{"formula": "GaN", "case": "defect pair of a cadmium atom occupying a gallium lattice site and a beryllium interstitial defect, charge +1, atom: Be with 3 N at 1.60 to 1.67 Å and 5 Ga at 2.22 to 2.55 Å, part of the defect", "xc": "r²SCAN", "net Bader charge on Be in the ground state [e]": 1.67}
{"formula": "trigonal Ta2C", "sg": "P-3m1", "case": "beryllium atom occupying a carbon lattice site", "xc": "r²SCAN", "Bader charge on Be [e]": 0.39, "magnetic moment on the Be atom [Bohr magnetons]": 0, "defect relaxation volume [Å3]": 4.1, "minimum Be-Ta distance [Å]": 2.26}
{"formula": "cubic TaC", "sg": "Fm-3m", "case": "beryllium atom occupying a carbon lattice site", "xc": "r²SCAN", "Bader charge on Be [e]": 0.11, "magnetic moment on the Be atom [Bohr magnetons]": 0, "defect relaxation volume [Å3]": 3.6, "minimum Be-Ta distance [Å]": 2.30}
{"formula": "bromellite (BeO)", "case": "defect pair of a fluorine atom occupying an oxygen lattice site and a beryllium vacancy, charge -1, atom: Be with 3 O at 1.60 to 1.63 Å and 1 F at 1.68 Å, 1.7 Å from the defect", "xc": "r²SCAN", "net Bader charge on Be in the ground state [e]": 1.73, "Δq_Bader(Be) relative to the pristine bulk [e]": 0.01}
{"formula": "4H-SiC", "case": "defect pair of a beryllium atom occupying a silicon lattice site and a gallium atom occupying a silicon lattice site, 4H polytype, charge -1, on the Si site with 4 C at 1.89 to 1.90 Å, atom: Be with 4 C at 1.82 to 2.20 Å, part of the defect", "xc": "r²SCAN", "remark": "the ground state's spin is unsure", "net Bader charge on Be in the ground state [e]": 1.64}